Computed values

1. In3NP2 (space group P3m1), (11-20) surface, 5.9 Å film: r2SCAN+D4 ionization energy 5.20 eV
2. Ir$_{2}$SbAsS$_{2}$ (space group P2$_{1}$), (001) surface, 5.9 Å thin film: PBE ionization energy 4.87 eV
3. GaAlN2 (space group P3m1), (11-20) surface, 7.9 Å film: HSE06@PBE ionization energy 6.57 eV
4. In$_{2}$CS (space group P3m1), (11-20) surface, 7.6 Å thin film: PBE ionization energy 4.90 eV